DFT results

- NiCu₃ (C2/m, monoclinic), (0 1 0) surface, 3.8 Å thick film: DFT (PBEsol) ⟨d_NN⟩ 2.399 Å, extent of the slab's atomic coordinates along the surface normal 2.418 Å, minimum atomic pair distance r_min 2.248 Å
- Ta2WMoN4 (Cm), (010) surface, 7.6 Å film: DFT (PBEsol) ⟨d_NN⟩ 1.988 Å, extent of the slab's atomic coordinates along the surface normal 6.766 Å, minimum atomic pair distance r_min 1.925 Å
- matlockite-type PbFBr, 2D form, layer count 1: rev-vdW-DF2 ⟨d_NN⟩ 2.754 Å, thickness t measured between outermost atomic centres 5.773 Å, lattice parameter a 4.068 Å
- ordered TaAs₀.₅P₀.₅ (Imm2, orthorhombic), (0 1 0) surface, 10.2 Å thick film: DFT (PBEsol) ⟨d_NN⟩ 2.513 Å, extent of the slab's atomic coordinates along the surface normal 8.844 Å, minimum atomic pair distance r_min 2.459 Å
- zinc-blende AlP (F-43m), (110) surface, 15.5 Å film: DFT (PBEsol) ⟨d_NN⟩ 2.349 Å, extent of the slab's atomic coordinates along the surface normal 13.91 Å, minimum atomic pair distance r_min 2.321 Å
- hexagonal InGaO₃ (P6₃/mmc, hexagonal), (101̄0) surface, 8.6 Å thick film: DFT-LDA ⟨d_NN⟩ 1.947 Å, extent of the slab's atomic coordinates along the surface normal 7.725 Å, minimum atomic pair distance r_min 1.811 Å
- ordered PbSe₀.₅Te₀.₅ (Pmc2₁, orthorhombic), (0 1 0) surface, 7.5 Å thick film: DFT (PBEsol) ⟨d_NN⟩ 2.905 Å, extent of the slab's atomic coordinates along the surface normal 6.809 Å, minimum atomic pair distance r_min 2.802 Å
- MoGeSi (P2₁/m, monoclinic), (0 1 0) surface, 3.4 Å thick film: DFT (PBE) ⟨d_NN⟩ 2.470 Å, extent of the slab's atomic coordinates along the surface normal 1.968 Å, minimum atomic pair distance r_min 2.376 Å